Computed values

r2SCAN+rVV10 predicts that SiBCP (R3m) has a formation energy from the elements of -0.27 eV atom⁻¹.
r²SCAN gives Sr$_2$La$_2$Ge$_2$O$_9$ (P2$_1$/c) a formation energy from the elements of -2.95 eV atom⁻¹.
r²SCAN predicts that BaLuAgTe$_3$ (Cmcm) has a formation energy from the elements of -1.42 eV atom⁻¹.
r2SCAN+rVV10 predicts that LiBa$_3$Zn$_2$Si$_3$ (P-62m) has a formation energy from the elements of -0.40 eV atom⁻¹.
r2SCAN+U gives NiTeO$_3$ (Pnma) a formation energy from the elements of -1.18 eV atom⁻¹.
r²SCAN gives TiNb$_3$V$_7$Mo (Cm) a formation energy from the elements of -0.05 eV atom⁻¹.
r²SCAN gives Gd$_2$Mn$_2$Ni$_6$Cu$_9$ (R-3m) a formation energy from the elements of -0.13 eV atom⁻¹.
r2SCANh predicts that MgBeTi$_2$V$_2$O$_8$ (C222$_1$) has a formation energy from the elements of -3.03 eV atom⁻¹.
r2SCAN+rVV10 gives GeMo$_4$Se$_8$ (F-43m) a formation energy from the elements of -0.62 eV atom⁻¹.
r²SCAN gives NaAsP2S6 (P2_1) a formation energy from the elements of -0.46 eV atom⁻¹.
r2SCAN+rVV10 predicts that MgAs$_2$Te$_4$ (R-3m) has a formation energy from the elements of -0.26 eV atom⁻¹.
r²SCAN gives Hf$_3$CO$_4$ (Cmcm) a formation energy from the elements of -2.99 eV atom⁻¹.
r²SCAN gives SrFe2Si2 (I4/mmm) a formation energy from the elements of -0.25 eV atom⁻¹.
r²SCAN predicts that Co$_4$Be$_{17}$Al$_3$ (R3m) has a formation energy from the elements of -0.18 eV atom⁻¹.
r²SCAN predicts that Fe$_3$GaAl (R-3m) has a formation energy from the elements of -0.07 eV atom⁻¹.
HSE06+D3 predicts that ZrGe$_2$N$_4$ (R-3m) has a formation energy from the elements of -0.62 eV atom⁻¹.